- α-Al₂O₃ in R3̄c, no. 167, carbon-gallium pair (C_Al–Ga_Al), charge +2, spin 1/2, about C1 symmetry, nucleus: Al with 5 O at 1.80 to 1.94 Å, 1.88 Å from the atom with the most spin: HSE06 quadrupole coupling eQVzz/h of ²⁷Al 5.64 MHz, field-gradient asymmetry η 0.79, net spin on the atom (in its Voronoi cell) -0.004 electrons, net s spin on the atom (in its PAW sphere) -0.002 electrons, net p spin on the atom (in its PAW sphere) -0.004 electrons
- AlN, sulfur-vacancy pair (S_N–V_N), charge +1, spin 1/2, about C1 symmetry, nucleus: Al with 3 N at 1.87 to 1.91 Å, 3.11 Å from the atom with the most spin: PBEsol on HSE06 geometries quadrupole coupling eQVzz/h of ²⁷Al 8.35 MHz, net spin on the atom (in its Voronoi cell) 0.134 electrons
- A-type La₂O₃, aluminum-nitrogen pair (Al_La–N_O), charge 0, spin 1/2, on the O site with 6 La at a mean 2.73 Å, about Cs symmetry, nucleus: Al with 4 O at 1.79 to 1.81 Å, part of the defect, 3.57 Å from the atom with the most spin: DD-PBE0 on HSE06 geometries (remark: this charge is never the stable one) quadrupole coupling eQVzz/h of ²⁷Al 8.59 MHz, net spin on the atom (in its Voronoi cell) -0.001 electrons
- baddeleyite (ZrO₂), aluminum-tantalum pair (Al_Zr–Ta_Zr), charge +1, spin 1/2, about C1 symmetry, nucleus: Al with 6 O at 1.85 to 2.07 Å, part of the defect, 2.07 Å from the atom with the most spin: DD-PBE0 on HSE06 geometries (remark: a lower, rearranged state exists; the sign means little, as η is near 1) quadrupole coupling eQVzz/h of ²⁷Al -5.91 MHz